Computed values

| formula | case | functional | remark | Fermi level above the conduction band edge (undoped host with as many electrons in jellium) [eV] |
|---|---|---|---|---|
| 4H-SiC (P63mc) with N on 2.78% of the C sites (1.3×10²¹ cm⁻³) | periodic array of neutral dopants, site beside 4 Si (hexagonal), at the undoped r2SCAN lattice, site symmetry 3m, no spin-orbit coupling | r²SCAN | not checked against measurements; another form is close in energy, and other methods may prefer it | 0.379 |
| SnO2 (P42/mnm) with P on 6.25% of the Sn sites (1.7×10²¹ cm⁻³) | periodic array of neutral dopants, at the undoped r2SCAN lattice, no spin-orbit coupling | r²SCAN | not checked against measurements | 1.587 |
| C2/m β-Ga2O3 with 5.56% Br-for-O substitution (3.2×10²¹ dopants per cm³) | periodic array of neutral dopants, site beside 3 Ga (1 of them tetrahedral), at the undoped r2SCAN lattice, no spin-orbit coupling | LAK on r2SCAN geometries | not checked against measurements; forms that distort the whole host were lower | 1.889 |
| GaAs (F-43m) at a substitutional Sn doping level of 3.4×10²⁰ cm⁻³ (Ga-site dopant fraction x = 1.56%) | regularly spaced neutral dopants, constrained to the pristine r2SCAN cell, no SO coupling | LAK on r2SCAN geometries | not checked against measurements; the sampled k-points may miss some valleys | 0.479 |